Simulation summary

| crystal | space group | method | electron effective mass [m_e] |
|---|---|---|---|
| orthorhombic NbTiLa$_2$N$_5$ | Cmc2$_1$ | r²SCAN | 0.55 |